LAK on r2SCAN geometries gives an In atom (bonded to 5 O; to 4 O without the defect; 3.88 Å from the defect) at interstitial H (charge +1; as a hydroxyl; nearest metals Zn at 2.4 Å, In at 2.6 Å, In at 2.7 Å, Ga at 2.9 Å and In at 3.4 Å) in underdense amorphous InGaZnO4 of density 5.53 g/cm³ (remark: such values missed their lab check, which had only other elements; a learned potential made the glass; includes a lasting rearrangement of the glass) a ¹¹⁵In quadrupolar coupling constant C_Q of -208 MHz.